Calculated properties

| Crystal | Space group | System | Theory | Remark | Result |
|---|---|---|---|---|---|
| a Si vacancy near the interface of SiO2 on 4H-SiC(1-100) | - | 3.8 Å into the 4H-SiC from interface 2, at a site bonded to 4 C | HSE06 | one site in one model; the defect moves or rebonds away from this site; this method missed its lab check; includes rebonding | ΔQ (0/-2) 10.0 amu^½ Å |
| S_W substitutional defect at the (114) symmetric [1-10]-tilt grain boundary in C11b WSi2 | - | on the W site under the strongest compression, 1 solute/0.82 nm² | r²SCAN | not checked against measurements | E_seg relative to a substitutional site in bulk WSi2 (negative if bound) -0.33 eV |
| InN (000-1) face covered with adsorbed hydrogen | - | reaction AlCl3(g) + H* → AlCl2* + HCl(g) (exchange with a surface group; the molecule's Cl atom bonds to the surface group's H atom, and the rest of the molecule stays on the surface) at a surface N atom, 3/4 ML H, 1.30 nm² supercell | transition-state theory on r2SCAN+rVV10 | not checked against measurements; the products lie above the transition state | log₁₀ of the first-order rate constant for reaction from the adsorbed state, in s⁻¹, at 400 °C -7.7; log₁₀ of the first-order rate constant for reaction from the adsorbed state, in s⁻¹, at 550 °C -3.7; log₁₀ of the first-order rate constant for reaction from the adsorbed state, in s⁻¹, at 700 °C -0.9 |
| aqueous F⁻ attack on cluster-modeled low-k organosilicate (Si(OSiH3)(CH3)2-OSiH3) with Si-O bond rupture | - | 3 additional explicit H₂O, etchant at 1 mol L⁻¹, associative reaction path | PBE0-D3(BJ)/SMD//B3LYP-D4 | this method missed its lab check | ΔG(separated reactants → reactant complex) at 25 °C 38.1 kJ mol⁻¹; ΔG(INT) vs. separated reactants (adduct, 25 °C) 74.6 kJ mol⁻¹; relative free energy of TS2 at 25 °C (Si-O cleavage, separated reactants taken as zero) 88.5 kJ mol⁻¹; Gibbs free energy change from the separated reactants to the product complex at 25 °C 56.7 kJ mol⁻¹ |
| V2N | No. 162 | Cr diffusing by the vacancy mechanism, substituting for V, as a complex with a vacant V site | RPBE on r2SCAN geometries | - | m_Cr, lowest-energy state 0.29 μ_B |
| BP (F-43m) at 3.12% Ge occupancy of the P site (1.3×10²¹ Ge atoms per cm³) | - | neutral dopants in a periodic supercell, undoped r2SCAN lattice parameters, without SOC | TASK on r2SCAN geometries | not checked against measurements | hole Fermi energy Ev − EF of the undoped host at equal hole density in the rigid-band approximation 0.405 eV; g(EF) of the undoped host in the rigid-band model at equal hole concentration 5.2e+21 per eV per cm³ |
| HfO2 + 6.25 at.% Ba (cation basis), orthorhombic Pbca, antipolar, with 3.12% of O sites empty to balance the dopant charge | - | epitaxial constraint: polar phase (001), biaxial strain -2%, orientation of lowest energy for this phase, 1 SQS, Hf30Ba2O62 | HSE06 on r2SCAN+rVV10 geometries | not checked against measurements | energy relative to the polar orthorhombic Pca2_1 film -62.1 meV per formula unit |
| Te-I | - | F_i center | HSE06 | an unsure finite-size correction; a lower state may be missing; spin-orbit coupling matters here, and is left out; this method missed its lab check | transition level (-1/+1) below Ec 0.23 eV |
| Hf0.5Zr0.5O2 on SiO2 (both amorphous) | - | Si atom (bonded to 4 O at 1.60 to 1.65 Å; 3.4 Å from the defect's centre; 2.3 Å into the amorphous SiO2 from the interface) at interstitial H (charge +1; 2.0 Å into the amorphous SiO2 from the interface) in a stack | HSE06 ΔSCF | atoms' shifts narrowly missed their lab check; one small model of the interface; the frozen core made Si's shifts 12% too large in test molecules; not converged with the cell's size | defect-induced shift in the Si 2p binding energy of the same atom 0.24 eV |
| amorphous In-Ga oxide (In:Ga = 3:1) | - | O atom (bonded to 4 In; 3.13 Å from the defect) at interstitial H (charge -1; as H on metal; nearest metals In at 1.8 Å, In at 1.9 Å, In at 2.9 Å, In at 3.2 Å and In at 3.3 Å) | HSE06 on r2SCAN geometries | such values missed their lab check; a learned potential made the glass; usually not the lowest form at this charge | ¹⁷O quadrupolar coupling constant C_Q 3.15 MHz |
| an extra Ga atom in amorphous Y2O3 | - | Fermi level at mid-gap | DD-PBE0 on r2SCAN geometries | not checked against measurements; a learned potential made the glass | stable charge state q 3 e |
| H2_ad on the CoAl(110) facet terminated by both Al and Co and already bearing I adatoms at an areal density of 3.3 nm⁻² | - | surface cell area 0.91 nm² | rev-vdW-DF2 | an adsorbed state may be short-lived; only a state on top of the layer, and a chemisorbed one may have been missed; it may split as it lands | intra-adsorbate H–H bond length 0.75 Å |